Simulation summary

β-Ga2O3 in #12, Li_Ga-Si_Ga, q = 0, S = 1/2, 4-fold and 4-fold coordinated Ga sites with mean O–Ga distances of 1.84 and 1.84 Å, approximate C1 symmetry; PBEsol on HSE06 geometries; total net spin on gallium atoms: -0.02 electrons; total net spin on lithium atoms: 0.00 electrons; total net spin on oxygen atoms: 1.02 electrons; total net spin on silicon atoms: 0.00 electrons
GaN, Pb_Ga defect, spin-1/2 defect with charge 0 in a roughly C_3v configuration; HSE06; total net spin on gallium atoms: 0.03 electrons; total net spin on nitrogen atoms: 0.79 electrons; total net spin on lead atoms: 0.19 electrons
HfO4Zr in #7, Ga_Hf-N_O, polar orthorhombic, layer-by-layer Hf/Zr ordering on (001), defect charge +1, total spin 1/2, O site (nearest neighbors: 2 Hf + 1 Zr, avg. 2.11 Å), defect point group ≈ C1; DD-PBE0 on HSE06 geometries; total net spin on gallium atoms: -0.01 electrons; total net spin on hafnium atoms: 0.01 electrons; total net spin on nitrogen atoms: 0.79 electrons; total net spin on oxygen atoms: 0.21 electrons; total net spin on zirconium atoms: 0.00 electrons